Computed values

A neutral Al interstitial in Ga5AlSb6 (Pm) (24-atom cell, from the pure elements) was studied in optB88-vdW (remark: doubtful: it includes the strain energy of another functional's geometry), where its formation energy E<sub>f</sub> equals 1.63 eV.
The neutral V<sub>Te</sub> defect (next to 3 Cd and 3 Sn) in monoclinic Cd<sub>4</sub>SnS<sub>3</sub>Te<sub>2</sub> (Cm, No. 8) (30-atom simulation cell, with respect to the elemental phases) was studied in r2SCAN+SOC (remark: doubtful: it includes the strain energy of another functional's geometry), where its formation energy E<sub>f</sub> equals 1.45 eV.
A neutral In-on-Ti antisite in Ti3In (Pm-3m) (32-atom cell, In-rich) was studied in PET-OMat-S (machine-learned potential), where its formation energy E<sub>f</sub> equals 0.19 eV.
Within PET-MAD-S 1.6 (machine-learned potential), the neutral Se<sub>Ga</sub> defect in tetragonal ZrGaSe (P4/nmm, No. 129) (24-atom simulation cell, with respect to the elemental phases) is found to have a formation energy E<sub>f</sub> of -0.88 eV.
The neutral V<sub>Pt</sub> defect in cubic CuPtSb (F-43m, No. 216) (24-atom simulation cell, with respect to the elemental phases) was studied in r2SCAN+SOC, where its formation energy E<sub>f</sub> equals 1.27 eV.
Within MACE-MPA-0 (machine-learned potential), the neutral V<sub>Sr</sub> defect (site 1 of 3) in tetragonal BaSr<sub>5</sub>Mg<sub>4</sub> (P4/mmm, No. 123) (40-atom simulation cell, with respect to the elemental phases) is found to have a formation energy E<sub>f</sub> of 1.42 eV.
Within r²SCAN, the neutral H<sub>i</sub> defect in tetragonal W<sub>3</sub>Mo (P4/mmm, No. 123) (32-atom simulation cell, with respect to the elemental phases) is found to have a formation energy E<sub>f</sub> of 0.80 eV.
Within r²SCAN, a neutral Sr-on-Rb antisite in Rb2SrCdAs2 (P-4m2) (24-atom cell, from the pure elements) is found to have a formation energy E<sub>f</sub> of 0.01 eV.
Within HSE, the neutral V<sub>Ge</sub> defect (site 4 of 7) in monoclinic Ge<sub>7</sub>Si<sub>4</sub>C (Cm, No. 8) (36-atom simulation cell, with respect to the elemental phases) (remark: doubtful: it includes the strain energy of another functional's geometry) is found to have a formation energy E<sub>f</sub> of 3.61 eV.
Within HSE, the neutral Mg<sub>Ni</sub> defect in tetragonal MgY<sub>2</sub>Ni (P4/mmm, No. 123) (32-atom simulation cell, with respect to the elemental phases) (remark: doubtful: it includes the strain energy of another functional's geometry) is found to have a formation energy E<sub>f</sub> of 0.88 eV.
Within r²SCAN, the neutral V<sub>Cu</sub> defect in orthorhombic IrCuB (Fdd2, No. 43) (24-atom simulation cell, with respect to the elemental phases) (remark: doubtful: it includes the strain energy of another functional's geometry) is found to have a formation energy E<sub>f</sub> of 0.68 eV.
The neutral V<sub>Pd</sub> defect (site 1 of 6) in tetragonal Pd<sub>15</sub>AuIn<sub>4</sub> (P4/mmm, No. 123) (40-atom simulation cell, with respect to the elemental phases) was studied in r2SCAN+rVV10, where its formation energy E<sub>f</sub> equals 1.22 eV.
Within r2SCAN+SOC, the neutral V<sub>Nb</sub> defect in tetragonal TaNb<sub>2</sub>W<sub>5</sub> (I4/mmm, No. 139) (32-atom simulation cell, with respect to the elemental phases) (remark: doubtful: it includes the strain energy of another functional's geometry) is found to have a formation energy E<sub>f</sub> of 5.18 eV.
The neutral V<sub>Ti</sub> defect (site 1 of 2) in rhombohedral TiNbC (R3m, No. 160) (24-atom simulation cell, with respect to the elemental phases) was studied in MACE-MPA-0 (machine-learned potential), where its formation energy E<sub>f</sub> equals 4.15 eV.
Within GGA-PBEsol, the neutral Ni<sub>Sn</sub> defect in cubic UNi<sub>4</sub>Sn (F-43m, No. 216) (24-atom simulation cell, with respect to the elemental phases) is found to have a formation energy E<sub>f</sub> of -0.77 eV.
A neutral As vacancy in YNbAsO (P4/nmm) (32-atom cell, from the pure elements) was studied in HSE (remark: doubtful: it includes the strain energy of another functional's geometry), where its formation energy E<sub>f</sub> equals 3.08 eV.
The neutral H<sub>i</sub> defect in trigonal Mg<sub>3</sub>Cd<sub>2</sub>ZnS<sub>6</sub> (P3m1, No. 156) (48-atom simulation cell, with respect to the elemental phases) was studied in r2SCAN+D4 (remark: doubtful: it includes the strain energy of another functional's geometry), where its formation energy E<sub>f</sub> equals 2.36 eV.
Within GGA-PBEsol, a neutral Ti vacancy (next to 4 O) in Ti8CO4 (P-4m2) (26-atom cell, from the pure elements) is found to have a formation energy E<sub>f</sub> of 1.48 eV.
A neutral O interstitial in alpha-BaZrP2O8 (C2/m) (36-atom cell, from the pure elements) was studied in BLYP (remark: doubtful: it includes the strain energy of another functional's geometry), where its formation energy E<sub>f</sub> equals 1.95 eV.
Within r2SCAN+SOC, the neutral V<sub>Y</sub> defect in hexagonal YRh<sub>2</sub>Sn (P6<sub>3</sub>/mmc, No. 194) (32-atom simulation cell, with respect to the elemental phases) (remark: doubtful: it includes the strain energy of another functional's geometry) is found to have a formation energy E<sub>f</sub> of 4.60 eV.
Within HSE, a neutral Zr vacancy in ZrNi3Ge2 (P63/mmc) (36-atom cell, from the pure elements) (remark: doubtful: it includes the strain energy of another functional's geometry) is found to have a formation energy E<sub>f</sub> of 3.68 eV.
Within PET-OMat-S (machine-learned potential), a neutral Pt vacancy (site 2 of 3) in Co3Pt5 (Cmmm) (32-atom cell, Co-rich) is found to have a formation energy E<sub>f</sub> of 1.61 eV.
Within GGA-PBEsol, the neutral V<sub>Ag</sub> defect in tetragonal ScPdAuAg (I-4m2, No. 119) (32-atom simulation cell, with respect to the elemental phases) is found to have a formation energy E<sub>f</sub> of 1.09 eV.
Within r2SCAN+D3(BJ)-ATM, the neutral V<sub>Ag</sub> defect in orthorhombic ScAgSnS<sub>4</sub> (Imma, No. 74) (28-atom simulation cell, with respect to the elemental phases) is found to have a formation energy E<sub>f</sub> of 1.49 eV.